First-principles data

crystal  symmetry  case  method  remark  result
Mn₄CrNb₅  P4/mmm  -  HSE  doubtful: it includes the strain energy of another functional's geometry  formation energy 0.50 eV/atom
strontium orthogermanate  I4/mmm  -  LDA  doubtful  hole mass (harmonic mean over directions) 1.278 m_e
FrRb2TaTe4  I-42m  (001) surface, 9.2 Å film  HSE  -  ionization potential 5.24 eV
Y₃Si₂  P4/mbm  neutral missing yttrium atom (6-fold site), 30 atoms/cell  LDA  -  density of states within about 0.4 eV of the Fermi level 0.770 states/eV per atom
PtCo₂  I4/mmm  (110) slab, 7.4 Å thin film  GGA-PBEsol  -  magnetic moment 1.33 μB/atom
Sr2Rh4AgSb3  P-4m2  Au substituting for Rh (site 1 of 3), 1 in 16  BEEF-vdW  -  density of states within about 0.4 eV of the Fermi level 0.666 states/eV per atom
Bi₂RhY  P4/nmm  (100) slab, 9.0 Å thin film  r²SCAN  -  work function 3.87 eV
BaIrO3  C2/c  Ca substituting for Ba (10-fold site), 1 in 6  r²SCAN  -  density of states within about 0.4 eV of the Fermi level 0.583 states/eV per atom
rhombohedral antimony telluride  -  selenium substituting for antimony, substitution level 1/14  optB88-vdW  doubtful: it includes the strain energy of another functional's geometry  substitution energy 1.19 eV
NiPdP  P4/nmm  (100) slab, 14.3 Å thin film  mBEEF  doubtful: it includes the strain energy of another functional's geometry  surface energy 0.71 J/m2
AlPt₄Sc₂Ge  Amm2  neutral aluminum on the platinum site (next to 2 Al, 1 Ge, 4 Pt and 4 Sc), 24-atom supercell, elemental reference states  r²SCAN  -  formation energy 1.08 eV
VWO₄  P-42₁m  niobium substituting for tungsten, 25% Nb doping  HSE  -  largest spin moment on one atom 1.859 μB
Pt₂RbSe₃  R-3m  neutral missing platinum atom (4-fold site), 24 atoms/cell  DD-r²SCANH  -  computed widest gap near the Fermi level 0.467 eV
PdCo₂  P-62m  (10-10) slab, 3.9 Å thin film  HSEsol  doubtful: the cells may be in different spin or electronic states, so their differences needn't come from the stated change  magnetic moment 1.51 μB/atom
Al₃Pt₄Y₂Ge  P-4m2  -  r²SCAN+SOC  -  density of states within about 0.4 eV of the Fermi level 0.412 states/eV per atom
GaHf₂C  P6₃/mmc  -  HSE  -  density of states within about 0.4 eV of the Fermi level 0.241 states/eV per atom
Pd5AuIn3  P63/mcm  Li substituting for Pd (14-fold site), 1 in 20  GGA-PBEsol  -  substitution energy -0.15 eV
In₂TeS₄  I4/m  (100) slab, 14.5 Å thin film  WC  -  computed smallest direct gap 1.431 eV
Bi₂Sb₄STe₈  P1  arsenic substituting for bismuth (next to 2 S and 4 Te), substitution level 1/4  r²SCAN+D4  -  substitution energy 0.77 eV
AlGa₃NAs₃  Pmm2  titanium substituting for gallium (site 3 of 3), substitution level 1/12  HISS  -  computed widest gap near the Fermi level 1.041 eV; computed gap between filled and empty levels 1.041 eV; net spin moment of the cell 1 μB; largest spin moment on one atom 0.726 μB
Ga₂B₂P₃Sb  P1  tellurium substituting for phosphorus (site 2 of 6), substitution level 1/12  r²SCAN  doubtful  substitution energy 2.02 eV
MnFeHfSi2  I-4m2  -  GGA-PBEsol  -  bulk modulus 191 GPa
In₃Sc₁₀Sb₃  P-62m  titanium substituting for scandium (next to 3 In, 3 Sb and 2 Sc), substitution level 1/20  GGA-PBEsol  -  density of states within about 0.4 eV of the Fermi level 0.875 states/eV per atom; spin polarisation near the Fermi level 1.04 %; net spin moment of the cell 0.746 μB; largest spin moment on one atom 0.529 μB
Nb₂Ta₂HfC₅  C2/m  -  r²SCAN  -  density of states within about 0.2 eV of the Fermi level 0.300 states/eV per atom
BaSe2O5  C2/c  sheet, 1 layer  HSE06+D3  -  mean distance to the nearest neighbour 1.828 Å; height between the outermost atoms 3.382 Å; lattice constant a 4.823 Å; lattice constant b 9.313 Å
Al₂Ga₃NP₄  -  thin film exposing the (010) face, ≈8-Å-thick layer, indices in the ordered crystal's lattice basis  SG4  -  computed smallest direct gap 1.494 eV
NbS  P3m1  Ce substituting for Nb, 1 in 18  MACE-MPA-0 (machine-learned potential)  -  substitution energy -0.54 eV
Ag₃AuY₂  P4mm  (110) slab, 10.4 Å thin film  PET-OMAD-S (machine-learned potential)  -  surface energy 0.97 J/m2
InBiNa₂Se₄  P2/m  -  HSE  -  computed widest gap near the Fermi level 1.268 eV; computed gap between filled and empty levels 1.268 eV
Fe4Co3  R-3m  (0001) surface, 17.0 Å film  LDA  doubtful  density of states within about 0.2 eV of the Fermi level 0.798 states/eV per atom; spin polarisation near the Fermi level -54.86 %
ordered In₀.₈Ga₀.₂As  Cm  neutral missing indium atom (site 4 of 4), 30 atoms/cell  r²SCAN0  -  largest spin moment on one atom 0.281 μB
Hg₂Cd₂SSe₃  P3m1  -  Stillinger-Weber (force field)  -  volume 27.1 Å³/atom